Calculations on BaFeRhP2 (I-4m2) with HSE06 hybrid DFT yield a DOS near EF (about ±0.2 eV) of 0.262 states/eV per atom.
Calculations on the (100) surface of Ti2PdSi2 (P4/mbm) (12.4 Å film) with optB88-vdW yield a DOS near EF (about ±0.2 eV) of 0.752 states/eV per atom.
Calculations on AlCo3Pt2 (#123) with HSE06 hybrid DFT (remark: doubtful: it includes the strain energy of another functional's geometry) yield a ΔEf of -0.34 eV/atom.
Calculations on C2ErNi (#38) with GGA-PBEsol yield a DOS near EF (about ±0.2 eV) of 1.889 states/eV per atom, an average vF of 0.596 10⁵ m/s, a spin polarisation near the Fermi level of -88.03 % and a largest single-site spin moment (m_max) of 2.574 μ_B.
With r2SCAN meta-GGA, we obtain for oxygen incorporated on the boron sublattice in CuAl2-type BFe2 (12.5% O) an a-axis length of 5.093 angstrom, a c-axis lattice parameter of 4.321 angstrom, an average distance from the impurity site to the 10 nearest atoms of 2.247 angstrom and a per-atom volume change ΔV/V0 of 2.161 %.
With r2SCAN meta-GGA, we obtain for a neutral zirconium self-interstitial in GeLaZr (#129) (24-atom cell, from the pure elements) a ΔEf of 2.38 eV.
With r2SCAN meta-GGA, we obtain for C2PSV4 (#187) a C33 of 380.9 GPa, a C44 of 170.4 GPa, a Poisson's ratio from the Hill-averaged bulk and shear moduli of 0.240, a longitudinal sound velocity vl (polycrystalline) of 8.675 km s⁻¹, a polycrystalline shear wave velocity of 5.075 km s⁻¹ and a θD from the mean sound velocity of 750.8 K.
With HSE06 hybrid DFT, we obtain for IMgSbSe2 (010) (#12) (8.1 Å film) a calculated smallest valence-to-conduction band gap at the same k-point of 2.338 eV.
Calculations on tin incorporated on the iron sublattice in Al6Fe (#63) (1 in 4) with r2SCAN meta-GGA yield an a-axis length of 7.593 angstrom, a lattice parameter b of 6.565 angstrom, a c-axis lattice parameter of 8.804 angstrom, an average distance from the impurity site to the 10 nearest atoms of 2.842 angstrom and a per-atom volume change ΔV/V0 of 6.876 %.
With HSE06 hybrid DFT, we obtain for CHf4N (100) (#109) (3.8 Å film) a DOS near EF (about ±0.2 eV) of 0.709 states/eV per atom.
With HSEsol, we obtain for the (100) surface of MnFeCoNi (I-4m2) (6.9 Å film) (remark: doubtful) a work function of 4.49 eV.
With HISS, we obtain for TiTaRu2 (Cmmm) a DOS near EF (about ±0.4 eV) of 0.458 states/eV per atom.
With GGA-PBEsol, we obtain for a neutral vacant niobium site (site 2 of 2) in C4Nb4TiW (#2) (30-atom cell, from the pure elements) a ΔEf of 4.30 eV.
Calculations on AuPd6Sb2 (010) (#12) (6.2 Å film) with rev-vdW-DF2 (remark: doubtful: it includes the strain energy of another functional's geometry) yield a specific surface energy of 1.22 J m-2.
With GGA-PBEsol, we obtain for bismuth incorporated on the tellurium sublattice (next to 2 Ge, 3 In and 1 Sn) in GeIn2SnTe4 (#10) (6.25% Bi) a DOS near EF (about ±0.4 eV) of 0.416 states/eV per atom.
With r2SCAN meta-GGA, we obtain for a neutral vacant zinc site in Au2PtZn (#123) (32-atom cell, from the pure elements) a ΔEf of 1.37 eV.